A neutral Sc-on-Ru antisite in Sc4RuRh2Sn (space group R-3m) (32-atom cell) was studied in HSE06 hybrid DFT, where its average DOS within approximately ±0.4 eV of the Fermi level equals 0.403 states/eV per atom. The point defect Au_Ag (next to 6 Ag and 6 Co) in Co₅Ag₃ (space group P1, no. 1) (site fraction 1/12) was studied in HSE06 hybrid DFT (remark: doubtful: it includes the strain energy of another functional's geometry), where its ΔE_sub equals -0.50 eV.